Simulation summary

According to r2SCAN, tetragonal La₂Rh₃ZnGa₄ in P4̄m2, #115 has a resistivity times mean free path along worst axis of 30.6 ×10⁻¹⁶ Ω m².